At the r2SCAN+rVV10 shifted to the HSE06 gap level, FrAu3Se2 (space group P-3m1) shows a direct absorption onset at α = 1 μm⁻¹ of 2.78 eV, a computed absorption edge offset above E_g of 0.22 eV, a direct absorption onset at α = 10 μm⁻¹ of 3.18 eV, a direct contribution to the absorption coefficient at 589 nm of 0.00 per μm and a η_max of an ideal 0.5 μm thick solar cell (direct transitions only) of 6.6 %.